crystal & case & functional & remark & E$_{seg}$ vs. substitutional solute in bulk CoSi$_{2}$ (E$_{seg}$ < 0: segregation favored) [eV] \\
\hline
substitutional Mn on Co sites at the Σ11 (113)[1$\bar{1}$0] symmetric tilt grain boundary of fluorite-type CoSi$_{2}$ & substituting on the most compressed Co site, one solute atom per 0.94 nm² & DFT (r2SCAN) & not checked against measurements & -0.25 \\
S substituting for Si at the coincidence interface of Si-terminated CoSi2(111) with N-terminated WC-type TaN(0001) & substituting for Si 2.0 Å from the interface plane, one solute atom per 0.86 nm², matched at 7:12 surface cells, rotated by 10.9°, TaN strained by -2.2% and -2.2% & DFT (r2SCAN) & not checked against measurements; an idealized interface, with no sites tried inside the TaN; a lower structure may exist; the clean interface may be only metastable & -0.64 \\